First-principles data

C$_{6}$H$_{8}$CdClO$_{3}$P in C2/c by r²SCAN+rVV10 -> nearest neighbours (H–Cl) 2.25 Å